Simulation summary

* clean Ru(0001) compared with amorphous HfO2 with an OH density of 6.7 nm⁻², initial uptake of HfCl4 after the inhibitor butanal (100 Pa; a full layer wherever it stays), p_precursor = 10 Pa: transition-state theory on rev-vdW-DF2//r2SCAN+rVV10 (no better than guessing on published processes) (remark: this method missed its lab check on sticking probabilities; first steps on ideal surfaces, not a film's selectivity; one patch of a glass that a learned potential made; this approach missed its lab check on selectivity; uptake on HfO2 is rough; uptake on Ru(0001) is rough) log10 of the uptake selectivity for Ru(0001) over HfO2 (ratio of rates) at 150 °C -3.2, log10 of the uptake selectivity for Ru(0001) over HfO2 (ratio of rates) at 250 °C -3.4, log10 of the uptake selectivity for Ru(0001) over HfO2 (ratio of rates) at 350 °C -3.6